Calculated properties

Formula  System  Functional  Remark  Result
neutral He atom interacting with a neutral Mn atom in vacuum  state: lowest found, energy reference: free atoms  scalar-relativistic r²SCAN  not checked against measurements  pair interaction energy at an interatomic distance of 1.2 Å 5.683 eV; pair interaction energy at an interatomic distance of 1.3 Å 3.862 eV; pair interaction energy at an interatomic distance of 1.4 Å 2.720 eV; pair interaction energy at an interatomic distance of 1.5 Å 1.993 eV; pair interaction energy at an interatomic distance of 1.6 Å 1.518 eV; pair interaction energy at an interatomic distance of 1.8 Å 0.967 eV
neutral K atom interacting with a neutral La atom in vacuum  state: lowest found, energy reference: free atoms  scalar-relativistic Hartree-Fock  not checked against measurements  pair interaction energy at an interatomic distance of 1.2 Å 93.01 eV; pair interaction energy at an interatomic distance of 1.3 Å 66.94 eV; pair interaction energy at an interatomic distance of 1.4 Å 48.95 eV; pair interaction energy at an interatomic distance of 1.5 Å 36.37 eV; pair interaction energy at an interatomic distance of 1.6 Å 27.27 eV; pair interaction energy at an interatomic distance of 1.8 Å 15.38 eV
neutral Fe atom interacting with a neutral Sb atom in vacuum  state: lowest found, energy reference: free atoms  scalar-relativistic Hartree-Fock  not checked against measurements  pair interaction energy at an interatomic distance of 0.3 Å 8363.5 eV; pair interaction energy at an interatomic distance of 0.35 Å 5648.5 eV; pair interaction energy at an interatomic distance of 0.4 Å 3953.1 eV; pair interaction energy at an interatomic distance of 0.45 Å 2859.3 eV; pair interaction energy at an interatomic distance of 0.5 Å 2072.8 eV; pair interaction energy at an interatomic distance of 0.6 Å 1107.4 eV
an isolated pair of neutral H and Te atoms  lowest electronic state found, relative to the separate atoms  scalar-relativistic CCSD(T)  not checked against measurements  pair interaction energy at an interatomic distance of 0.25 Å 687.7 eV; pair interaction energy at an interatomic distance of 0.3 Å 463.5 eV; pair interaction energy at an interatomic distance of 0.35 Å 320.4 eV; pair interaction energy at an interatomic distance of 0.4 Å 227.3 eV; pair interaction energy at an interatomic distance of 0.45 Å 165.7 eV; pair interaction energy at an interatomic distance of 0.5 Å 123.7 eV